{"compound": "W (110), bare", "system": "TaCl5 adsorbed, 1.13 nm² cell", "method": "transition-state theory on optB88-vdW//r2SCAN+rVV10", "remark": "not checked against measurements", "Arrhenius desorption activation energy of the intact molecule at 250 °C [eV]": 3.82, "150 °C rate constant for desorption as the intact molecule, as log10(k/s⁻¹)": -27.9, "250 °C rate constant for desorption as the intact molecule, as log10(k/s⁻¹)": -19.2, "350 °C rate constant for desorption as the intact molecule, as log10(k/s⁻¹)": -13.3, "450 °C rate constant for desorption as the intact molecule, as log10(k/s⁻¹)": -9.1}
{"compound": "amorphous Al3O3N", "system": "reaction Al-O + H2O → Al-OH + H-O of one molecule with one Al-O bond, at one 1.74 Å bond picked for a low transition state, with the attacked Al bonded to 3 O and 1 N, and the leaving O to 3 Al at angles of 117° and 126° to the bond", "method": "r2SCAN+rVV10", "remark": "this method missed its lab check on reaction energies; a learned potential made the glass; other bonds change too; the search is unsure in glasses with a metal; the attacked bond doesn't fully break", "energy of the product minus that of the free molecule plus the empty glass [eV]": 0.05}
{"compound": "reaction 2 RuSi(s) + SiH3CH3(g) → Ru2Si3(s) + H2(g) + CH4(g)", "method": "rev-vdW-DF2", "remark": "not checked against measurements", "ΔE_elec of reaction [eV]": -1.07, "ΔrG at 200 °C, pi = 1 bar for every gas [eV]": -1.46, "ΔrG at 300 °C, pi = 1 bar for every gas [eV]": -1.54, "ΔrG at 400 °C, pi = 1 bar for every gas [eV]": -1.63}
{"compound": "AlB2-type ZrB2", "space_group": "P6/mmm", "system": "r2SCAN structure", "method": "r2SCAN", "ρ₀λ product along a (constant mean free path approximation) [×10⁻¹⁶ Ω m²]": 22.2, "resistivity–mean free path product for transport along c, constant-λ approximation [×10⁻¹⁶ Ω m²]": 24.5, "ρλ product (constant mean free path, from the direction-averaged conductivity) [×10⁻¹⁶ Ω m²]": 22.9}
{"compound": "fluorinated m-ZrO₂(1̄11) with 18.0 F/nm²", "system": "ligand transfer F* + AlCl3 → Cl* + AlFCl2, which hands Cl to a top Zr atom (originally bonded to 5 F and 3 O), 1.33 nm² cell", "method": "transition-state theory on HSE06-D3(BJ)//r2SCAN+rVV10", "remark": "r2SCAN+rVV10 missed its lab check on barriers; a higher saddle may lie on the way; the products lie above the transition state; the starting site has a lower form; the surface is metastable, as it has a lower form", "log10 of the surface reaction rate constant in s⁻¹ at 150 °C, from the adsorbed state": 3.2, "log10 of the surface reaction rate constant in s⁻¹ at 250 °C, from the adsorbed state": 4.9, "log10 of the surface reaction rate constant in s⁻¹ at 350 °C, from the adsorbed state": 6.1}
{"compound": "the gas-phase dissociative ionization e⁻ + MoSCl3 → MoCl3 + S⁺ + 2 e⁻", "method": "B2GP-PLYP-D3(BJ)//ωB97X-D3(BJ)", "remark": "not checked against measurements", "0 K thermochemical threshold energy [eV]": 14.68}
{"compound": "wurtzite gallium mononitride", "system": "Ni at an interstitial site (Niᵢ), net spin 1 μB at charge +1 and 0 μB at charge 0", "method": "DD-r2SCAN", "remark": "such values missed their lab check", "classical (Franck-Condon) emission energy for radiative electron capture at charge +1 [eV]": 0.25, "Franck-Condon photoionization energy for electron release from charge 0 [eV]": 1.94, "vertical emission energy for radiative hole capture at charge state 0 [eV]": 1.75, "vertical photoionisation energy for hole release from charge state +1 [eV]": 3.44}
{"compound": "NH₂⁺ + BH(NH₂) + 2e⁻ fragmentation channel of gas-phase BH(NH₂)₂ under electron impact", "method": "B2GP-PLYP-D3(BJ)//ωB97X-D3(BJ)", "remark": "not checked against measurements", "0 K thermochemical threshold energy [eV]": 16.54}